{"formula": "Ge2STe", "sg": "Cm, No. 8", "xc": "HSE06", "calculated largest eigenvalue gap in the neighborhood of the Fermi level [eV]": 1.156, "calculated E_gap (HOMO-LUMO) [eV]": 1.156}
{"formula": "wurtzite zinc selenide", "xc": "PBE", "calculated largest eigenvalue gap in the neighborhood of the Fermi level [eV]": 1.621, "calculated E_gap (HOMO-LUMO) [eV]": 1.621, "observed": "band gap 2.8 eV (wurtzite, 300 K, direct)"}
{"formula": "Mg2Zn2S3Se", "sg": "P3m1, No. 156", "case": "neutral vacancy on the Se sublattice (V(Se)), cell size N_atoms = 32", "xc": "PBEsol", "calculated largest eigenvalue gap in the neighborhood of the Fermi level [eV]": 1.425, "calculated E_gap (HOMO-LUMO) [eV]": 1.425}
{"formula": "MgZnO2 (magnesium zinc oxide)", "sg": "Pmma, No. 51", "case": "Zn-site Mn (Mn(Zn)), sublattice concentration 1/8", "xc": "PBE+D3(BJ)", "calculated largest eigenvalue gap in the neighborhood of the Fermi level [eV]": 0.758, "calculated E_gap (HOMO-LUMO) [eV]": 0.000, "observed": "Mg0.5Zn0.5O (alloy): band gap 4.5 eV (film)"}
{"formula": "InGa3Se4 (indium gallium selenide)", "sg": "P21/m, No. 11", "xc": "HSE06", "calculated largest eigenvalue gap in the neighborhood of the Fermi level [eV]": 1.468, "calculated E_gap (HOMO-LUMO) [eV]": 1.468}
{"formula": "SnSiO4", "sg": "Cmmm", "case": "neutral O vacancy (3-fold site), 24-atom cell", "xc": "HSE06", "calculated largest eigenvalue gap in the neighborhood of the Fermi level [eV]": 3.276, "calculated E_gap (HOMO-LUMO) [eV]": 3.276}
{"formula": "WMoO6 (tungsten molybdenum oxide)", "sg": "P4/nmm, No. 129", "xc": "HSE03", "calculated largest eigenvalue gap in the neighborhood of the Fermi level [eV]": 1.006, "calculated E_gap (HOMO-LUMO) [eV]": 1.006}
{"formula": "ScAl3N4 (scandium aluminum nitride)", "sg": "Pmm2, No. 25", "case": "neutral vacancy on the N sublattice (V(N)) (next to 2 Al and 2 Sc), cell size N_atoms = 32", "xc": "PBE", "calculated largest eigenvalue gap in the neighborhood of the Fermi level [eV]": 0.928, "calculated E_gap (HOMO-LUMO) [eV]": 0.106}
{"formula": "GeSi7", "sg": "Pm, No. 6", "xc": "AM05", "calculated largest eigenvalue gap in the neighborhood of the Fermi level [eV]": 0.257, "calculated E_gap (HOMO-LUMO) [eV]": 0.257}
{"formula": "Cd2Zn2S3Se", "sg": "P3m1, No. 156", "case": "S-site N (N(S)) (site 2 of 3), sublattice concentration 1/12", "xc": "LDA", "calculated largest eigenvalue gap in the neighborhood of the Fermi level [eV]": 0.727, "calculated E_gap (HOMO-LUMO) [eV]": 0.000}
{"formula": "Al3P2As", "sg": "P3m1", "case": "under -1.2% of biaxial strain in the (0001) plane ({111} on the underlying cubic axes)", "xc": "PBEsol", "calculated largest eigenvalue gap in the neighborhood of the Fermi level [eV]": 1.092, "calculated E_gap (HOMO-LUMO) [eV]": 1.092}
{"formula": "RbMgHBr2", "sg": "Pmmm, No. 47", "case": "neutral vacancy on the Br sublattice (V(Br)), cell size N_atoms = 30", "xc": "HSE06@PBE", "calculated largest eigenvalue gap in the neighborhood of the Fermi level [eV]": 3.319, "calculated E_gap (HOMO-LUMO) [eV]": 1.086, "M_tot per cell [Bohr magnetons]": 1, "highest spin moment of any atom [Bohr magnetons]": 0.025}